According to r2SCAN, the 10 non-hydroxyl O atoms (those within 4 Å of the defect) at interstitial H (charge -1; as a hydroxyl; nearest metals Zn at 2.4 Å, In at 2.5 Å, In at 2.5 Å, In at 2.6 Å and Ga at 2.9 Å) in low-density a-InGaZnO4 (ρ = 5.53 g/cm³) (remark: not checked against measurements; a learned potential made the glass; it may ionize in a larger cell; metals trap two of the electrons, and in HSE06 such forms are almost never as stable as charge +1; without the cell's charged background, about 0.2 eV higher per unit of positive charge) has an average O 1s XPS binding-energy shift (initial-state approximation, referenced to the same atoms without the defect) of -0.03 eV.